Computed values

Within GGA-PBEsol, the 8-formula-unit anatase TiO2 cell containing 2 Gd_Ti and 1 oxygen vacancy (V_O) (lowest in energy of the arrangements tried, relaxed to σij = 0, P1 space group, ideal anatase frame with a ≤ b, one domain, fixed-strain response at 0 K) (remark: the same calculation in r2SCAN+rVV10 missed its lab check; the anatase cell is probably only metastable; the anatase cell is partly reconstructed) is found to have a mean static permittivity of 22.5, a static permittivity along a of 23.0, a static permittivity along b of 20.5 and a static permittivity along c of 23.9.